DFT results

Formula; System; Method; Remark; Migration barrier over 10 Å from the lowest-energy site [eV]
amorphous Si3N4 with one added Mn atom; charge +1, mean over cells; DFT-r2SCAN; "not checked against measurements; a learned potential made the glass; the guest binds to a flaw of the glass in some cells; a lower path may be missing"; 3.54
amorphous silicon oxycarbide with 9% C and without H, containing one interstitial Mg atom; charge 0, mean over cells; r2SCAN+rVV10 on r2SCAN geometries; "not checked against measurements; the glass is a bond-switching model; a lower path may be missing; charge or spin leaves the guest in some cells"; 2.94
W dissolved interstitially in low-k organosilicate glass (SiCOH) with two CH3 groups for every three Si; charge 0, mean over cells; DFT-r2SCAN; "not checked against measurements; the glass is a bond-switching model; an electronic state is unsure; a saddle is unconfirmed; a lower path may be missing; charge or spin leaves the guest in some cells"; 5.46
interstitial metal impurity, Al, in hydrogenated amorphous Si with 10 at.% H; charge +1, mean over cells; r2SCAN+rVV10 on r2SCAN geometries; "not checked against measurements; a learned potential made the glass; a saddle is unconfirmed; may be too low, as a lower state was found; a lower path may be missing"; 1.82
amorphous HfAl2O5 with one added Na atom; charge +1, mean over cells; DFT-r2SCAN; "not checked against measurements; a learned potential made the glass; a lower path may be missing"; 2.29
amorphous ZrSiO4 with one added Rh atom; charge +1, mean over cells; PBEsol on r2SCAN geometries; "not checked against measurements; a learned potential made the glass"; 1.96
low-density a-SiO2 with one extra Ni atom; charge +1, mean over cells; DFT-r2SCAN; "not checked against measurements; the glass is a bond-switching model"; 0.89
amorphous MgSiO3 with one added Mo atom; charge +1, mean over cells; HSE06 on r2SCAN geometries; "not checked against measurements; a learned potential made the glass; an electronic state is unsure"; 2.83